First-principles data

When NiAs-type IrSn is calculated with optB88-vdW (remark: doubtful: it includes the strain energy of another functional's geometry), the formation energy from the elements is -0.2 eV atom⁻¹.
When ordered Ba0.5Sr0.5Ga3Al [P4mm, No. 99] (1 + 1 superlattice) is calculated with r²SCAN, the formation energy from the elements is -0.4 eV atom⁻¹.
We ran PBEsol on the Li-Mg-Ir-Sn compound LiMgIr4Sn4 [Pmm2, No. 25] (1 + 1 superlattice) and found that its formation energy from the elements is -0.3 eV atom⁻¹.
When Pb3SnSeSTe2 [Cm, No. 8] (1 + 1 superlattice) is calculated with r²SCAN, the formation energy from the elements is -0.5 eV atom⁻¹.
We ran HSE06 on Hf2Zr2FeCoNi2 [Amm2, No. 38] (2 + 2 superlattice) (remark: doubtful: it includes the strain energy of another functional's geometry) and found that its formation energy from the elements is -0.1 eV atom⁻¹.
When the Ca-Pd-Ir-In compound Ca2PdIrIn [Pmmm, No. 47] (1 + 1 superlattice) is calculated with r²SCAN, the formation energy from the elements is -0.7 eV atom⁻¹.
When the Fe-Co-Ir-Cu compound Fe3Co2Ir2Cu [P4mm, No. 99] (1 + 1 superlattice) is calculated with MS-B86bl (remark: doubtful: it includes the strain energy of another functional's geometry), the formation energy from the elements is -0.1 eV atom⁻¹.
When ScInAl2Sb4 [P3m1] (2 + 2 superlattice) is calculated with r²SCAN, the formation energy from the elements is -0.2 eV atom⁻¹.
When Pt2CoNi2Al3 [R3m] is calculated with LDA (remark: doubtful: it includes the strain energy of another functional's geometry), the formation energy from the elements is -0.6 eV atom⁻¹.
We ran PBEsol on lutetium potassium fluoride (LuKF4) [P4/mmm, No. 123] and found that its formation energy from the elements is -3.6 eV atom⁻¹.
When Sr2Ag2Pd2ZnGe3 [P2, No. 3] (2 + 2 superlattice) is calculated with HSE06, the formation energy from the elements is -0.5 eV atom⁻¹.
We ran vdW-DF3-opt1 on silver boride (Ag2B) [P63/mmc, No. 194] and found that its formation energy from the elements is 0.7 eV atom⁻¹.
We ran vdW-DF-cx on LaGaTeSe [Pm, No. 6] (2 + 2 superlattice) (remark: doubtful: it includes the strain energy of another functional's geometry) and found that its formation energy from the elements is -1.3 eV atom⁻¹.
When PdAg2Au2 [Pmmm] (1 + 1 superlattice) is calculated with r²SCAN, the formation energy from the elements is -0.1 eV atom⁻¹.
When sodium calcium chloride (NaCaCl3) [R3c, No. 161] is calculated with r2SCAN+D3(BJ) (remark: doubtful: it includes the strain energy of another functional's geometry), the formation energy from the elements is -2.5 eV atom⁻¹.
We ran r2SCAN+rVV10 on the Mn-Sn-Ni compound MnSnNi6 [P4/mmm, No. 123] (2 + 2 superlattice) and found that its formation energy from the elements is -0.2 eV atom⁻¹.
We ran PBEsol on chromium manganese arsenide (CrMnAs2) [Pmn21, No. 31] and found that its formation energy from the elements is -0.3 eV atom⁻¹.
When barium cadmium antimonide (BaCdSb2) [P4/nmm, No. 129] is calculated with SG4, the formation energy from the elements is -0.6 eV atom⁻¹.
We ran HSE06+D3(BJ) on 3R-NbSe2 (remark: doubtful: it includes the strain energy of another functional's geometry) and found that its formation energy from the elements is -1.0 eV atom⁻¹.
When ordered Cr2Al0.5Ga0.5 [P4/nmm, No. 129] (2 + 2 superlattice) is calculated with r²SCAN, the formation energy from the elements is 0.1 eV atom⁻¹.
We ran optB86b-vdW on the Sc-Ru-Li-Cu compound Sc4Ru2LiCu [P4/mmm, No. 123] (1 + 1 superlattice) (remark: doubtful: it includes the strain energy of another functional's geometry) and found that its formation energy from the elements is -0.4 eV atom⁻¹.
When ordered Mg0.25Cd0.25Zn0.5Se [Pmm2, No. 25] is calculated with LDA (remark: doubtful: it includes the strain energy of another functional's geometry), the formation energy from the elements is -0.7 eV atom⁻¹.
We ran LDA on B19 WIr [Pmma] (remark: doubtful: it includes the strain energy of another functional's geometry) and found that its formation energy from the elements is -0.3 eV atom⁻¹.
We ran MACE-MPA-0 (machine-learned potential) on ordered Sr0.5Ca0.5Pd2Al [Pmm2, No. 25] (1 + 1 superlattice) and found that its formation energy from the elements is -0.8 eV atom⁻¹.